Calculated properties

## gas-phase reaction Ni(dmae)2 → Ni(dmae) + dmae, dmae: 2-dimethylaminoethoxo
a collision-limit estimate on ωB97M(2)//PBE0-D3(BJ) results
remark: not checked against measurements; a ground state's spin is unsure
log10 of the upper-bound first-order rate constant (s⁻¹) in the high-pressure limit at 200 °C: -29.2
log10 of the upper-bound first-order rate constant (s⁻¹) in the high-pressure limit at 300 °C: -20.2
log10 of the upper-bound first-order rate constant (s⁻¹) in the high-pressure limit at 400 °C: -13.9

## first intermediate in the aqueous cleavage of the Sn-O bond of Sn(OH)3-OSi(OH)3 (a cluster model of a silicate of Sn) by H2O2 (keeping its O-O bond), 3 further explicit waters, etchant at 1 mol/L, a path on which the metal first binds the new group; at this point: with the bond whole and a new group other than water on the metal
ωB97M-V/SMD//B3LYP-D4 results
Sn–O(leaving group) Wiberg bond index: 0.54
q_IAO(central Sn): 1.95 e
IAO partial charge of the leaving oxygen atom: -1.05 e

## amorphous HfO2 with 6.7 OH per nm², tetrakis(dimethylamido)zirconium adsorbed, 1.19 nm² cell, gas at 10 Pa
transition-state theory on HSE06-D3(BJ)//r2SCAN+rVV10 results
remark: not checked against measurements; one patch of a glass that a learned potential made
lg θeq for molecular adsorption at 250 °C, with no reactions considered: -5.3

## dissociative attachment process e + HfFCl3 → Cl⁻ + HfFCl2 in the gas phase
ωB97M-V//ωB97X-D3(BJ) results
remark: not checked against measurements
thermodynamic threshold (T = 0 K): 1.67 eV

## the aqueous cleavage of the Si-N bond of Si(NHSiH3)2F-NHSiH3 (a cluster model of silicon nitride) by water (helped by ethylenediamine), 3 further explicit waters, etchant at 1 mol/L, associative path
ωB97M-V/SMD//B3LYP-D4 results
remark: this method missed its lab check; ωB97M-V's Si-N barriers are far below those from measured etch rates
Gibbs free energy barrier at 25 °C (largest rise from the reactants or any preceding minimum): 43.2 kJ/mol
log10 of the per-bond transition state theory rate in s⁻¹ at 25 °C in 1 M etchant: 5.2
log10 of the bimolecular Eyring rate constant per bond (L mol⁻¹ s⁻¹, 25 °C, dilute limit): 5.2

## (010)-oriented YF3 surface, reaction Y* + 3 F* + 2 CH4(g) → Y vacancy + YF(CH3)2(g) + 2 HF(g) at a top Y atom (originally bonded to 8 F), surface unit cell of 1.66 nm²
rev-vdW-DF2//r2SCAN+rVV10 results
remark: r2SCAN+rVV10 missed its lab check on which materials etch
overall reaction energy per removed atom: 10.97 eV

## clean Si(001)-(2×1) capped with a single atomic layer of Sb, neutral Ge atom on Si's site, surface cell area 2.36 nm²
r2SCAN+rVV10 results
remark: this method missed its lab check
E_seg, 9th → 2nd layer (negative if favorable): -0.05 eV
E(layer 3, between dimer rows) − E(layer 9): -0.03 eV
segregation energy from the ninth to the fourth atomic layer (between the dimer rows), negative if favourable: -0.03 eV
fourth-layer segregation energy under a dimer row, referenced to the ninth layer, negative if favourable: 0.02 eV
segregation energy from layer 9 to layer 6, negative if favorable: 0.00 eV

## otherwise H-covered Si(001)-2×1, band of the Si-Cl stretch of Cl bonded to Si (mixed with the motion of the slab's own bonds; one mode per cell) at the reacting site before the step Cl* + H* → HCl(g) (with one atom from each of two neighbouring top atoms that aren't dimerised (SiH-Cl and GeH-H); each site atom also has an outer H), 2.4 nm² cell
PBEsol results
remark: not checked against measurements; rough, from few k-points
per-cell infrared absorption intensity summed over x and y in the surface plane: 8.6 km/mol

## CH2NCH2 adsorbed on Cu(111)
rev-vdW-DF2 results
remark: this method missed its lab check
ΔEf (vs. CH4(g), NH3(g), H2(g)): 3.11 eV

## gaseous VOBr3, name: tribromooxovanadium
r2SCAN-D4//ωB97X-D3(BJ) results
remark: not checked against measurements
ionization energy without geometry relaxation: 10.41 eV
adiabatic ionisation potential (AIP): 10.47 eV
VEA: 2.64 eV
AEA: 3.17 eV
anion vertical electron detachment energy (VEDE): 3.46 eV

## H_i in the interfacial region of Si4O5N2 on Si(001), 0.1 Å into the Si from interface 1, bonded to 1 N at charge +1, bonded to 1 Si at charge -1, Fermi level at the VBM of Si, against H2 molecules
r2SCAN results
remark: one site in one model; not checked against measurements
E_form(q = +1): 0.05 eV
E_form(q = 0): 1.23 eV
E_form(q = -1): 1.59 eV

## amorphous 1:4:1 indium-gallium-zinc oxide, Ga atom (with a share of the trapped electrons; neighbours O at 1.86 and 1.94 Å; H at 2.15 Å; nearest metal Zn at 2.40 Å; 2.15 Å from the defect) at an O vacancy holding one H (charge -1; as H on metal; the missing O was bonded to 3 Ga; nearest metals Ga at 1.8 Å, Ga at 2.2 Å, Ga at 2.4 Å, Ga at 2.8 Å and Zn at 3.2 Å)
HSE06 ΔSCF on r2SCAN geometries results
remark: not checked against measurements; a learned potential made the glass; it may ionize in a larger cell; metals trap two of the electrons, and in HSE06 such forms are almost never as stable as charge +1; without the cell's charged background, about 0.2 eV higher per unit of positive charge
Ga 2p XPS binding energy shift vs. the mean over Ga atoms in the defect-free film: -0.86 eV

## bare Mo(110) surface, N atom (bonded to 2 H and C, and to Mo of the surface) of intact adsorbed aniline, surface coverage 0.89 nm⁻²
RPBE ΔSCF on r2SCAN+rVV10 geometries results
remark: not checked against measurements
core-level N 1s binding-energy shift (relative to N bonded to 2 H and C in gaseous aniline, after adding the adsorbate-free surface's work function): -0.27 eV

## pristine Ir(111) surface, reaction WF5* → WF4* + F* (further dissociation; following WF6 → WF5* + F*; the grafted W is bonded to three Ir of the surface), surface cell area 1.02 nm²
transition-state theory on RPBE//r2SCAN+rVV10 results
remark: not checked against measurements
log10 kIS→TS (k in s⁻¹, IS = start of the path) at 100 °C: 11.5
log10 kIS→TS (k in s⁻¹, IS = start of the path) at 200 °C: 11.7
log10 kIS→TS (k in s⁻¹, IS = start of the path) at 300 °C: 11.8
log10 kIS→TS (k in s⁻¹, IS = start of the path) at 400 °C: 11.9

## gas-phase reaction Ge(vinyl)4 → GeH(vinyl)3 + C2H2
PBE0-D3(BJ) results
absolute value of the TS imaginary frequency: 362 cm^-1
RTS(C-H) for bond breaking: 1.239 angstrom
RTS(Ge-C) for bond breaking: 3.120 angstrom
internuclear distance of the partially formed Ge-H bond in the activated complex: 1.765 angstrom

## polar orthorhombic (Pca21) ZrO2 with Ga on 12.5% of the cation sites and F on 6.25% of the anion sites, zero pressure, single Zr28Ga4O60F4 SQS realization, lowest switching path found with all atoms free to move independently, 32 f.u.
r2SCAN+rVV10 results
VTS per cation: 33.95 Å3
calculated energy band gap (at the transition state): 4.44 eV